First-principles data

According to r2SCAN+rVV10 on rev-vdW-DF2 geometries, an ordered monolayer of the phosphonic acid C12H24F3O3P (R-PO(OH)2 → RPO3H* + ½ H2, R = 12,12,12-trifluorododecyl) on clean W(110) single-crystal surface (3.54 molecules per nm², 1 per cell) (remark: this kind of calculation missed its lab check; such changes were mostly too negative) has a work-function modification Δϕ due to the coating of -1.51 eV.
According to BEEF-vdW on rev-vdW-DF2 geometries, an ordered monolayer of the thiol C8H18S (R-SH → RS* + ½ H2, R = octyl) on clean Pt(111) single-crystal surface (3.75 molecules per nm², 1 per cell) (remark: this kind of calculation missed its lab check; such changes were mostly too negative) has a work-function modification Δϕ due to the coating of -1.94 eV.
According to BEEF-vdW on rev-vdW-DF2 geometries, an ordered monolayer of the thiol C11H24S (R-SH → RS* + H*, R = undecyl, H* on a surface anion) on bare m-HfO₂(1̄11) surface (4.58 molecules per nm², 2 per cell) (remark: this kind of calculation missed its lab check; such changes were mostly too negative; protons moved, so the layer isn't quite the equation's product) has a ΔWF upon coating (vacuum-level offset, band bending not included) of -0.75 eV.
At the optB88-vdW on rev-vdW-DF2 geometries level, an ordered monolayer of the amine C18H39N (R-NH2 → RNH2*, R = octadecyl) on bare Mo(110) (4.09 molecules per nm², 2 per cell) (remark: this kind of calculation missed its lab check; such changes were mostly too negative; noisy by about 0.05 eV) shows a work-function modification Δϕ due to the coating of -2.51 eV.